Calculated properties

B + Ca system (two neutral atoms in free space), lowest electronic state found, unrestricted calculation by scalar-relativistic r²SCAN => N_α − N_β at R = 0.1 Å 1, N_α − N_β at R = 0.125 Å 1, N_α − N_β at R = 0.15 Å 1, N_α − N_β at R = 0.2 Å 1, N_α − N_β at R = 0.25 Å 1, N_α − N_β at R = 0.3 Å 1